{"compound": "reduced-density amorphous InGaZnO4 (ρ = 5.53 g cm⁻³)", "system": "O atom (bonded to 3 In and 1 Zn; to 3 In without the defect; 3.49 Å from the defect) at an O vacancy holding one H (charge -1; as H on metal; the missing O was bonded to 2 In and 1 Ga; nearest metals Ga at 2.0 Å, In at 2.6 Å, In at 2.9 Å, Ga at 2.9 Å and Zn at 3.3 Å)", "method": "r2SCAN meta-GGA", "remark": "such values missed their lab check; a learned potential made the glass; metals trap two of the electrons, and in HSE06 such forms are almost never as stable as charge +1", "¹⁷O quadrupole coupling constant (C_Q) [MHz]": 2.86, "EFG asymmetry parameter η": 0.53}